Calculations on P incorporated on the Si sublattice (site 4 of 4) in SiGe [P3m1] (site fraction 1/16) with r2SCAN (remark: doubtful: the moment doesn't fit the electron count, so bands are partly filled on this k-mesh) yield a total magnetic moment per cell of 0.739 μB and a maximum spin magnetic moment on a single atom of 0.035 μB.
With PET-OMat-S+D3(BJ) (machine-learned potential), we obtain for disilicon dinitride oxide (010) [Cmc2_1] (5.5 Å slab) a surface energy γ of 2.30 J m-2.
Calculations on SiGeCO2 [C2221] with LDA (remark: doubtful: it includes the strain energy of another functional's geometry) yield an enthalpy of mixing ΔH_mix from the I-4m2 end members Ge2CO2 and Si2CO2 of -10.23 meV atom⁻¹.
Calculations on an ultrathin sheet of thallium monofluoride-I (4-layer) with HSE06@PBE yield an ionization energy of 6.44 eV.
With PBEsol, we obtain for a neutral Al-on-As antisite defect (site 4 of 4) in AlGa3As4 [P3m1] (relative to the pure elements, supercell of 32 atoms) (remark: doubtful: it includes the strain energy of another functional's geometry) an E_f of 1.99 eV.
Calculations on a sheet of Hf2Sn2TeS3Se4 with SevenNet-l3i5 (machine-learned potential) yield an alloy formation energy referenced to the corresponding HfSnS2Se2 and HfSnTe2Se2 sheets of -10.06 meV atom⁻¹.
Calculations on AuCoMg4Li2 (11-20) [R-3m] (6.8 Å slab) with WC yield a theoretical band gap Eg of 0.00 eV.
Calculations on w-aluminium nitride (10-10) (5.4 Å slab) with PBEsol yield an EA of 3.21 eV. In experiments on AlN (wurtzite, P63mc), the electron affinity is 1.9 eV (298 K).
Calculations on CsCl-type caesium bromide (110) [Pm-3m] (18.0 Å slab) with LDA+SOC yield an ionization energy of 5.34 eV. In the lab, CsBr (Pm-3m) shows an ionisation energy of 7.29 eV (photoelectric threshold).
Calculations on a neutral O monovacancy (5-fold site) in magnesium metavanadate [C2/m] (supercell of 27 atoms) with PBE yield a mean outward relaxation of the nearest neighbours around the defect of -0.063 Å and a largest displacement magnitude among host-lattice atoms of 0.369 Å.
Calculations on the (100) surface of TaNbO5 [Pmn21] (9.6 Å film) with PBE yield an avg. NN distance rNN of 1.881 Å, a vertical distance between the film's topmost and bottommost nuclei of 8.698 Å and a shortest nearest-neighbor distance of 1.786 Å.
Calculations on Al2BAs3 (11-20) [P3m1] (5.7 Å slab) with PBEsol yield an EA of 4.44 eV.
With WC, we obtain for PdPtSi2 [Cc] a DOS within ~0.4 eV of EF of 0.262 states/eV per atom.
Calculations on NbLiS3 (11-20) [R3c] (12.6 Å slab) with LDA (remark: doubtful: it includes the strain energy of another functional's geometry) yield a surface energy γ of 0.56 J m-2.
Calculations on silicon(IV) oxide [Pna2_1] with PBEsol yield a unit cell dimension a of 5.104 Å, a lattice parameter c of 5.059 Å, a crystallographic density Dx of 2.186 g/cm^3, an avg. NN distance rNN of 1.620 Å and a shortest nearest-neighbor distance of 1.619 Å. In the lab, SiO2 (hexagonal quartz-like) shows a density of 2.65 g/cm³.
Calculations on C substituting for N (site 2 of 4) in α-Si3N4 [P31c] (1 in 16) with PBE (remark: doubtful) yield a total magnetic moment per cell of 0.500 μB and a maximum spin magnetic moment on a single atom of 0.197 μB.
Calculations on a neutral Li-on-Se antisite defect in Li3PS2Se2 [P-42_1m] (relative to the pure elements, supercell of 32 atoms) with LDA (remark: doubtful: it includes the strain energy of another functional's geometry) yield an E_f of 0.72 eV.
Calculations on a (111) film of W (about 7 Å thick) with optB86b-vdW yield a DOS within ~0.2 eV of EF of 0.953 states/eV per atom.
Calculations on WHfN2 (11-20) [P-6m2] (4.4 Å slab) with PBEsol yield a DOS within ~0.2 eV of EF of 0.778 states/eV per atom.
With PBEsol, we obtain for NbVO4 [Imm2] a net magnetic moment μ of 0.33 μB/atom.
With WC, we obtain for a neutral Al monovacancy (next to 4 Ag, 6 Al and 2 Cu) in Al3Cu2Ag [P2/m] (relative to the pure elements, supercell of 36 atoms) (remark: doubtful: it includes the strain energy of another functional's geometry) an E_f of 0.65 eV.
Calculations on a neutral Ga self-interstitial in β-gallium sesquiselenide (30-atom simulation cell, Se-rich chemical potentials) with AM05 (remark: doubtful: it includes the strain energy of another functional's geometry) yield an E_f of 3.22 eV.
With PBEsol, we obtain for the (001) surface of CoAl4 [I4/m] (3.8 Å film) an avg. NN distance rNN of 2.503 Å, a vertical distance between the film's topmost and bottommost nuclei of 2.156 Å and a shortest nearest-neighbor distance of 2.503 Å.
Calculations on cupric selenide [P4/nmm] with r2SCAN+rVV10 yield a DOS within ~0.2 eV of EF of 0.664 states/eV per atom and an average vF of 4.616 10⁵ m/s.
Calculations on Sn3S2Se4 [Cm] with LDA yield a direction-averaged hole mass mh (harmonic mean) of 0.561 mₑ.
Calculations on InGaSSe [R3m] with PBE+D3(BJ) (remark: without LO-TO splitting) yield a highest-frequency Γ mode without LO–TO splitting of 297 cm⁻¹.
With revPBE, we obtain for Ge incorporated on the Si sublattice in CaF2-type cobalt disilicide (6.25% Ge doping) a DOS within ~0.4 eV of EF of 0.356 states/eV per atom.
Calculations on columbium (311) [Im-3m] (4.0 Å slab) with PET-OMAD-S (machine-learned potential) yield a surface energy γ of 2.48 J m-2. When Nb (Im-3m) is measured, the mean surface energy is 2.21 J/m² (at melting point, in vacuum, zero creep).
With PBEsol, we obtain for Ga2AlInO6 [Cm] an E_f of -2.15 eV per atom.
Calculations on SnNaN (11-20) [P6_3mc] (5.0 Å slab) with HSE06 yield an EA of 3.09 eV.
Calculations on Bi2Sn2Ni3 (001) [C2/m] (15.7 Å slab) with vdW-DF yield a theoretical band gap Eg of 0.00 eV.
Calculations on the (100) surface of Au2SnTe3 [Imm2] (4.6 Å film) with PBEsol yield a work function Φ of 4.80 eV.